Simulation summary

compound & case & method & remark & result \\
\hline
HCHO* → CH$_2$* + O* on C49 TiSi$_2$(021) (Si-terminated, a < c < b setting) & - & harmonic transition-state theory on rev-vdW-DF2 & this method missed its lab check on barriers & log10 of the backward rate constant in s⁻¹ (300 °C, per site at unit coverages) -2.3; log10 of the reaction probability per collision from the gas (300 °C) 0.0 \\
fluorine transfer from adsorbed SiF₂I₂ to the Si-terminated (101̄1) surface of hexagonal MoSi₂ to form adsorbed SiFI₂ & - & harmonic transition-state theory on rev-vdW-DF2 & this method missed its lab check on barriers; an adsorbate has partly split & log10 of the backward rate constant in s⁻¹ (300 °C, per site at unit coverages) -0.8 \\
AlHCl(ads) → AlH(ads) + Cl(ads) on the Rh(111) surface & - & harmonic transition-state theory on r2SCAN+rVV10//rev-vdW-DF2 & the same calculation in rev-vdW-DF2 missed its lab check on barriers; the barrier may be far too high, as the path may not begin at the reactant's lowest pose; the slab's lower magnetic state isn't used & log10 of the backward rate constant in s⁻¹ (300 °C, per site at unit coverages) 9.6 \\
Al(CH$_3$)$_2$Br(ads) → Al(CH$_3$)$_2$(ads) + Br(ads) on the Mo(110) surface & - & harmonic transition-state theory on rev-vdW-DF2 & this method missed its lab check on barriers; an earlier saddle may be higher; a reactant or product has no intact minimum & log10 of the backward rate constant in s⁻¹ (300 °C, per site at unit coverages) 10.1 \\
reaction Ru(dmbd)(CO)3* → Ru(CO)3* + dmbd* on Ru(0001) & dmbd: 2,3-dimethylbutadiene & harmonic transition-state theory on RPBE//rev-vdW-DF2 & the path may rise further; only an estimate, as no saddle converged & log10 of the backward rate constant in s⁻¹ (300 °C, per site at unit coverages) -1.5; log10 of the reaction probability per collision from the gas (300 °C) -8.0 \\
CHCHCHCCH(a) → CHCCH(a) + C$_2$H$_2$(a) at the Si-terminated TaSi$_2$(10$\bar{1}$2) surface & - & harmonic transition-state theory on RPBE//rev-vdW-DF2 & the surface itself rearranges & log10 of the backward rate constant in s⁻¹ (300 °C, per site at unit coverages) 1.4 \\
decomposition of adsorbed SiH$_3$Cl to adsorbed SiH$_3$ and adsorbed Cl on silicon-terminated CoSi$_2$(111) with 16.1 preadsorbed silicon atoms per square nanometer & in-plane cell area 1.12 nm² & harmonic transition-state theory on RPBE//rev-vdW-DF2 & - & log10 of the backward rate constant in s⁻¹ (300 °C, per site at unit coverages) -3.1; log10 of the reaction probability per collision from the gas (300 °C) -13.0 \\
surface step WOCl$_4$* + H* ⟶ WOCl$_3$* + HCl* on tetragonal WSi$_2$(112) terminated by Si & - & harmonic transition-state theory on rev-vdW-DF2 & this method missed its lab check on barriers; the surface itself rearranges; the saddle is only one stage's, and another may be higher; a lower path, on which other bonds change too, may exist; the barrier may be far too high, as the path may not begin at the reactant's lowest pose; DFT didn't follow the whole path & log10 of the backward rate constant in s⁻¹ (300 °C, per site at unit coverages) 0.4 \\
CoCl$_2$_ads + Al_ads → AlCl_ads + CoCl_ads on (Al,Co)-terminated CoAl(110) & - & harmonic transition-state theory on r2SCAN+rVV10//rev-vdW-DF2 & the same calculation in rev-vdW-DF2 missed its lab check on barriers; the energy of spin polarization is rev-vdW-DF2's; the program warned about an electronic state; the saddle is only one stage's, and another may be higher; DFT didn't follow the whole path; the slab's lower magnetic state isn't used & log10 of the backward rate constant in s⁻¹ (300 °C, per site at unit coverages) 2.7 \\
NbF* → Nb* + F* on Si-terminated NbSi$_2$(10$\bar{1}$2) & - & harmonic transition-state theory on optB88-vdW//rev-vdW-DF2 & the same calculation in rev-vdW-DF2 missed its lab check on barriers; the surface itself rearranges; the saddle has no imaginary mode on a rigid slab; an earlier saddle may be higher & log10 of the backward rate constant in s⁻¹ (300 °C, per site at unit coverages) 13.1 \\
SiCl$_3$CH$_3$* → SiCl$_2$CH$_3$* + Cl* step on the Si-terminated IrSi(011) slab (axes b < a < c) & - & harmonic transition-state theory on RPBE//rev-vdW-DF2 & further bonds break past the saddle & log10 of the backward rate constant in s⁻¹ (300 °C, per site at unit coverages) -8.2; log10 of the reaction probability per collision from the gas (300 °C) -17.1 \\
CH$_3$N(CH$_3$)CH$_2$C(CH$_3$)(O)O(ads) → CH$_3$N(CH$_3$)CH$_2$C(CH$_3$)O(ads) + O(ads) on the Cu(111) surface & - & harmonic transition-state theory on optB88-vdW//rev-vdW-DF2 & the same calculation in rev-vdW-DF2 missed its lab check on barriers; a lower minimum than the products' lies just after the saddle & log10 of the backward rate constant in s⁻¹ (300 °C, per site at unit coverages) 12.4 \\
the reaction Mo(NH3)F5* → Mo(NH2)F5* + H* on Mo/N-terminated β-Mo2N(001) & - & harmonic transition-state theory on r2SCAN+rVV10//rev-vdW-DF2 & the same calculation in rev-vdW-DF2 missed its lab check on barriers; may include the slab's own magnetism & log10 of the backward rate constant in s⁻¹ (300 °C, per site at unit coverages) -1.3 \\
loss of one H from BH$_2$OC(CF$_3$)(CHC(CF$_3$)(O))* to form BHOC(CF$_3$)(CHC(CF$_3$)(O))* and H* on iridium (211) & - & harmonic transition-state theory on optB88-vdW//rev-vdW-DF2 & the same calculation in rev-vdW-DF2 missed its lab check on barriers; the barrier may be far too high, as the path may not begin at the reactant's lowest pose & log10 of the backward rate constant in s⁻¹ (300 °C, per site at unit coverages) 3.3; log10 of the reaction probability per collision from the gas (300 °C) 0.0 \\
reaction Si2* → 2 Si* on Ni-terminated δ-Ni2Si(100) (axes b < a < c) & - & harmonic transition-state theory on optB88-vdW//rev-vdW-DF2 & the same calculation in rev-vdW-DF2 missed its lab check on barriers; the surface itself rearranges; the saddle has no imaginary mode on a rigid slab & log10 of the backward rate constant in s⁻¹ (300 °C, per site at unit coverages) 9.9 \\